Simulation summary

Compound	System	Functional	Remark	Result
bare Mo(110)	reaction MoO2Cl2 → MoO2Cl* + Cl* at a full inhibitor layer of bis(dimethylamino)dimethylsilane (bound by SiMe2(NMe2)2 → SiC6H17N2* + ½ H2; 2.0 per nm²), less one molecule per cell,, 1.54 nm² cell	optB88-vdW//r2SCAN+rVV10	not checked against measurements	reaction energy from the separated reactants to the adsorbed products -5.02 eV
clean (0001) surface of ruthenium	reaction SiMe2(nBu)(NMe2) → C8H20NSi* + H* (by C-H scission; SiMe2(nBu)(NMe2) = butyl(dimethylamino)dimethylsilane), 1.01 nm² cell	r2SCAN+rVV10	not checked against measurements	energy change from isolated reactants to adsorbed products, surface annealed -2.59 eV